First-principles data

RPBE ΔSCF on r2SCAN+rVV10 geometries run on uncovered (0001) face of ruthenium, surface Ru atom (bonded to 9 Ru, and to Cl of the adsorbate; level with the adsorbate-free surface's top heavy atom; one of 2 alike) beside intact adsorbed HfCl4, coverage 0.99 × 10¹⁴ cm⁻² (remark: its lab check passed, but had no case like this) finished: EB(Ru 3d5/2) (EF = 0, calibrated to one experimental line) = 279.79 eV, Ru 3d5/2 relative binding energy (substrate line set to zero) = -0.21 eV